Simulation summary

Task: estimate the DD-RSH-CAM result for Sn_B in monoclinic Al7BN8 (space group #8) (ordered alloy).
Answer: nearest-neighbour Sn–N distance, charge state +1 2.04 Å, off-center distance of the Sn dopant, charge state +1 0.08 Å, nearest-neighbour Sn–N distance, charge state -1 2.13 Å and off-center distance of the Sn dopant, charge state -1 0.16 Å